Simulation summary

At the GGA-PBEsol level, wurtzite-structure Al0.83Sc0.17N with 2.08% of its cation sites occupied by Gd (fully relaxed, single Al39Sc8GdN48 SQS, single domain) (remark: the same calculation in r2SCAN+rVV10 missed its lab check) shows a piezoelectric constant d33 of 12.6 pm/V, a piezoelectric constant d31 of -4.9 pm/V, a piezoelectric constant d15 of -3.5 pm/V and a piezoelectric constant d33,f of a clamped film (along c) of 7.89 pm/V. According to GGA-PBEsol, wurtzite-phase ZnO in which selenium occupies 8.33% of the anion positions (fully relaxed Zn48O44Se4 supercell, single-domain) (remark: the same calculation in r2SCAN+rVV10 missed its lab check) has a piezoelectric constant d33 of 11.4 pm/V, a piezoelectric constant d31 of -5.8 pm/V, a piezoelectric constant d15 of -13.2 pm/V and a piezoelectric constant d33,f of a clamped film (along c) of 5.87 pm/V. At the r2SCAN+rVV10 level, polar orthorhombic (Pca21) ZrO2 with S on 3.12% of the anion sites (stress-free, Zr32O62S2 cell, single domain, axis 1 the long one and 3 along the polarization as counted from fluorite) (remark: not checked against measurements) shows a piezoelectric constant d33 of -3.4 pm/V, a piezoelectric constant d31 of -1.4 pm/V, a piezoelectric constant d32 of -3.8 pm/V, a piezoelectric constant d15 of -2.5 pm/V, a piezoelectric constant d24 of 9.6 pm/V and a piezoelectric constant d33,f of a clamped film (along c) of -5.21 pm/V. At the GGA-PBEsol level, Fe-substituted polar orthorhombic ZrO2 with Fe on 12.5% of cation sites and 3.12% of the O sites vacant to compensate it (unstressed, one Zr28Fe4O62 special quasi-random structure, single-domain, long axis labelled 1, positive 3 along the polarization relative to the fluorite parent phase) (remark: not checked against measurements) shows a piezoelectric constant d33 of -2.4 pm/V, a piezoelectric constant d31 of -1.9 pm/V, a piezoelectric constant d32 of -4.9 pm/V, a piezoelectric constant d15 of -2.0 pm/V, a piezoelectric constant d24 of 11.2 pm/V and a piezoelectric constant d33,f of a clamped film (along c) of -4.60 pm/V. According to r2SCAN+rVV10, silicon-doped wurtzite ZnO (4.17% of the cation sites) with 4.17% compensating cation vacancies (fully relaxed, single Zn44Si2O48 SQS, single domain) (remark: this method missed its lab check) has a piezoelectric constant d33 of 12.8 pm/V, a piezoelectric constant d31 of -6.4 pm/V, a piezoelectric constant d15 of -14.6 pm/V and a piezoelectric constant d33,f of a clamped film (along c) of 6.37 pm/V. According to r2SCAN+rVV10, polar orthorhombic HfO2 (space group Pca2_1) with 12.5% of the cations replaced by In and 12.5% by Ta (unstressed, one Hf24In4Ta4O64 special quasi-random structure, single-domain, long axis labelled 1, positive 3 along the polarization relative to the fluorite parent phase) (remark: not checked against measurements) has a piezoelectric constant d33 of -2.2 pm/V, a piezoelectric constant d31 of -4.9 pm/V, a piezoelectric constant d32 of -1.3 pm/V, a piezoelectric constant d15 of -3.6 pm/V, a piezoelectric constant d24 of 6.5 pm/V and a piezoelectric constant d33,f of a clamped film (along c) of -3.96 pm/V. At the r²SCAN level, Mn-substituted polar orthorhombic HfO2 with Mn on 6.25% of cation sites and 3.12% of the O sites vacant to compensate it (unstressed, one Hf30Mn2O62 special quasi-random structure, single-domain, long axis labelled 1, positive 3 along the polarization relative to the fluorite parent phase) (remark: not checked against measurements) shows a piezoelectric constant d33 of -1.1 pm/V, a piezoelectric constant d31 of -3.4 pm/V, a piezoelectric constant d32 of -2.1 pm/V, a piezoelectric constant d15 of -3.3 pm/V, a piezoelectric constant d24 of 6.1 pm/V and a piezoelectric constant d33,f of a clamped film (along c) of -2.71 pm/V. According to HSE, wz-GaN:Ca,Ti with 8.33% Ca and 8.33% Ti as percentages of all cation sites (fully relaxed, single Ga40Ca4Ti4N48 SQS, single domain) (remark: the same calculation in r2SCAN+rVV10 missed its lab check) has a piezoelectric constant d33 of 5.1 pm/V, a piezoelectric constant d31 of -1.9 pm/V, a piezoelectric constant d15 of -3.2 pm/V and a piezoelectric constant d33,f of a clamped film (along c) of 3.79 pm/V. At the r²SCAN level, charge-compensated Y/Ce co-doped polar orthorhombic ZrO2 (Pca2_1) with Y on 6.25% and Ce on 3.12% of cation sites and vacancies on 1.56% of O sites (unstressed, one Zr29Y2CeO63 special quasi-random structure, single-domain, long axis labelled 1, positive 3 along the polarization relative to the fluorite parent phase) (remark: not checked against measurements) shows a piezoelectric constant d33 of -1.7 pm/V, a piezoelectric constant d31 of -2.4 pm/V, a piezoelectric constant d32 of -3.2 pm/V, a piezoelectric constant d15 of -2.6 pm/V, a piezoelectric constant d24 of 9.4 pm/V and a piezoelectric constant d33,f of a clamped film (along c) of -3.48 pm/V. According to GGA-PBEsol, Ti-doped polar orthorhombic HfO2 (Pca2₁) with Ti on 3.12% of cation sites (unstressed, one Hf31TiO64 special quasi-random structure, single-domain, long axis labelled 1, positive 3 along the polarization relative to the fluorite parent phase) (remark: not checked against measurements) has a piezoelectric constant d33 of -2.0 pm/V, a piezoelectric constant d31 of -3.4 pm/V, a piezoelectric constant d32 of -2.0 pm/V, a piezoelectric constant d15 of -3.4 pm/V, a piezoelectric constant d24 of 7.7 pm/V and a piezoelectric constant d33,f of a clamped film (along c) of -3.64 pm/V. According to LDA, wz-AlN:Ca,Ta with 16.7% Ca and 8.33% Ta as percentages of all cation sites (fully relaxed, single Al36Ca8Ta4N48 SQS, single domain) (remark: the same calculation in r2SCAN+rVV10 missed its lab check) has a piezoelectric constant d33 of 13.0 pm/V, a piezoelectric constant d31 of -5.1 pm/V, a piezoelectric constant d15 of -5.4 pm/V and a piezoelectric constant d33,f of a clamped film (along c) of 7.88 pm/V. According to LDA, Ni-substituted polar orthorhombic HfO2 with Ni on 3.12% of cation sites and 1.56% of the O sites vacant to compensate it (unstressed, one Hf31NiO63 special quasi-random structure, single-domain, long axis labelled 1, positive 3 along the polarization relative to the fluorite parent phase) (remark: not checked against measurements) has a piezoelectric constant d33 of -2.2 pm/V, a piezoelectric constant d31 of -1.3 pm/V, a piezoelectric constant d32 of -1.8 pm/V, a piezoelectric constant d15 of -1.5 pm/V, a piezoelectric constant d24 of 7.5 pm/V and a piezoelectric constant d33,f of a clamped film (along c) of -3.32 pm/V. According to HSE, wurtzite-structure Al0.67Sc0.33N with 4.17% of its cation sites occupied by La (fully relaxed, single Al30Sc16La2N48 SQS, single domain) (remark: the same calculation in r2SCAN+rVV10 missed its lab check) has a piezoelectric constant d33 of 22.1 pm/V, a piezoelectric constant d31 of -8.1 pm/V, a piezoelectric constant d15 of -3.3 pm/V and a piezoelectric constant d33,f of a clamped film (along c) of 12.07 pm/V. According to HSE, charge-compensated La/Ge co-doped polar orthorhombic Hf0.5Zr0.5O2 (Pca2_1) with La on 12.5% and Ge on 6.25% of cation sites and vacancies on 3.12% of O sites (unstressed, one Hf13Zr13La4Ge2O62 special quasi-random structure, single-domain, long axis labelled 1, positive 3 along the polarization relative to the fluorite parent phase) (remark: not checked against measurements; the polar phase is strongly distorted) has a piezoelectric constant d33 of -1.0 pm/V, a piezoelectric constant d31 of -1.7 pm/V, a piezoelectric constant d32 of -0.6 pm/V, a piezoelectric constant d15 of 5.6 pm/V, a piezoelectric constant d24 of 20.1 pm/V and a piezoelectric constant d33,f of a clamped film (along c) of -1.73 pm/V. According to r2SCAN+rVV10, Cd-substituted polar orthorhombic HfO2 with Cd on 9.38% of cation sites and 4.69% of the O sites vacant to compensate it (unstressed, one Hf29Cd3O61 special quasi-random structure, single-domain, long axis labelled 1, positive 3 along the polarization relative to the fluorite parent phase) (remark: not checked against measurements) has a piezoelectric constant d33 of -2.3 pm/V, a piezoelectric constant d31 of 4.5 pm/V, a piezoelectric constant d32 of -5.6 pm/V, a piezoelectric constant d15 of 10.5 pm/V, a piezoelectric constant d24 of 10.7 pm/V and a piezoelectric constant d33,f of a clamped film (along c) of -2.83 pm/V. At the r2SCAN+rVV10 level, Yb-substituted polar orthorhombic Hf0.5Zr0.5O2 with Yb on 18.8% of cation sites and 4.69% of the O sites vacant to compensate it (unstressed, one Hf13Zr13Yb6O61 special quasi-random structure, single-domain, long axis labelled 1, positive 3 along the polarization relative to the fluorite parent phase) (remark: not checked against measurements; the polar phase is strongly distorted) shows a piezoelectric constant d33 of -1.0 pm/V, a piezoelectric constant d31 of 1.6 pm/V, a piezoelectric constant d32 of -2.0 pm/V, a piezoelectric constant d15 of 3.6 pm/V, a piezoelectric constant d24 of 10.8 pm/V and a piezoelectric constant d33,f of a clamped film (along c) of -1.25 pm/V. According to r2SCAN+rVV10, Sc-substituted polar orthorhombic Hf0.5Zr0.5O2 with Sc on 6.25% of cation sites and 1.56% of the O sites vacant to compensate it (unstressed, one Hf15Zr15Sc2O63 special quasi-random structure, single-domain, long axis labelled 1, positive 3 along the polarization relative to the fluorite parent phase) (remark: not checked against measurements) has a piezoelectric constant d33 of -2.0 pm/V, a piezoelectric constant d31 of -1.9 pm/V, a piezoelectric constant d32 of -2.5 pm/V, a piezoelectric constant d15 of -2.2 pm/V, a piezoelectric constant d24 of 7.8 pm/V and a piezoelectric constant d33,f of a clamped film (along c) of -3.36 pm/V. At the r2SCAN+rVV10 level, Dy-substituted polar orthorhombic HfO2 with Dy on 12.5% of cation sites and 3.12% of the O sites vacant to compensate it (unstressed, one Hf28Dy4O62 special quasi-random structure, single-domain, long axis labelled 1, positive 3 along the polarization relative to the fluorite parent phase) (remark: not checked against measurements) shows a piezoelectric constant d33 of -1.2 pm/V, a piezoelectric constant d31 of 2.3 pm/V, a piezoelectric constant d32 of -3.3 pm/V, a piezoelectric constant d15 of 4.6 pm/V, a piezoelectric constant d24 of 8.3 pm/V and a piezoelectric constant d33,f of a clamped film (along c) of -1.69 pm/V. According to GGA-PBEsol, polar orthorhombic Hf0.5Zr0.5O2 (space group Pca2_1) with 12.5% of the cations replaced by La and 6.25% by W (unstressed, one Hf13Zr13La4W2O64 special quasi-random structure, single-domain, long axis labelled 1, positive 3 along the polarization relative to the fluorite parent phase) (remark: not checked against measurements) has a piezoelectric constant d33 of -4.2 pm/V, a piezoelectric constant d31 of -5.8 pm/V, a piezoelectric constant d32 of 0.5 pm/V, a piezoelectric constant d15 of -3.7 pm/V, a piezoelectric constant d24 of 8.5 pm/V and a piezoelectric constant d33,f of a clamped film (along c) of -5.65 pm/V. At the r²SCAN level, charge-compensated Al/Y co-doped polar orthorhombic Hf0.5Zr0.5O2 (Pca2_1) with Al on 3.12% and Y on 3.12% of cation sites and vacancies on 1.56% of O sites (unstressed, one Hf15Zr15AlYO63 special quasi-random structure, single-domain, long axis labelled 1, positive 3 along the polarization relative to the fluorite parent phase) (remark: not checked against measurements) shows a piezoelectric constant d33 of -1.8 pm/V, a piezoelectric constant d31 of -4.5 pm/V, a piezoelectric constant d32 of -2.0 pm/V, a piezoelectric constant d15 of -3.5 pm/V, a piezoelectric constant d24 of 9.3 pm/V and a piezoelectric constant d33,f of a clamped film (along c) of -3.56 pm/V. According to r2SCAN+rVV10, wz-Al0.67Sc0.33N:Zn,Si with 2.08% Zn and 2.08% Si as percentages of all cation sites (fully relaxed, single Al30Sc16SiZnN48 SQS, single domain) (remark: this method missed its lab check) has a piezoelectric constant d33 of 22.3 pm/V, a piezoelectric constant d31 of -8.1 pm/V, a piezoelectric constant d15 of -2.5 pm/V and a piezoelectric constant d33,f of a clamped film (along c) of 12.08 pm/V. According to HSE, wurtzite Zn0.67Mg0.33O with Ca on 8.33% of the cation sites (stress-free, one quasi-random Zn28Mg16Ca4O48 cell, single domain) (remark: the same calculation in r2SCAN+rVV10 missed its lab check) has a piezoelectric constant d33 of 17.6 pm/V, a piezoelectric constant d31 of -7.5 pm/V, a piezoelectric constant d15 of -9.0 pm/V and a piezoelectric constant d33,f of a clamped film (along c) of 8.75 pm/V. At the LDA level, wurtzite GaN with Ca on 12.5% of the cation sites and Sn on 12.5% of the cation sites (stress-free, one quasi-random Ga36Ca6Sn6N48 cell, single domain) (remark: the same calculation in r2SCAN+rVV10 missed its lab check) shows a piezoelectric constant d33 of 6.0 pm/V, a piezoelectric constant d31 of -2.8 pm/V, a piezoelectric constant d15 of -4.7 pm/V and a piezoelectric constant d33,f of a clamped film (along c) of 4.03 pm/V. At the HSE level, wurtzite-structure Al0.67Sc0.33N with 8.33% of its cation sites occupied by B (fully relaxed, single Al28Sc16B4N48 SQS, single domain) (remark: the same calculation in r2SCAN+rVV10 missed its lab check) shows a piezoelectric constant d33 of 20.6 pm/V, a piezoelectric constant d31 of -7.3 pm/V, a piezoelectric constant d15 of -2.4 pm/V and a piezoelectric constant d33,f of a clamped film (along c) of 11.23 pm/V.